First-principles data

When α-SnS (-2% uniaxial strain parallel to [001]) is calculated with r²SCAN, the longest distance from S to its first shell of neighbours is 2.651 Å and the mean transverse strain is 0.606 %.
When HfZrS2Se2 (space group Cm) (+3% uniaxial strain parallel to [010]) is calculated with HSE06+D3, the longest distance from S to its first shell of neighbours is 2.571 Å and the mean transverse strain is -0.529 %.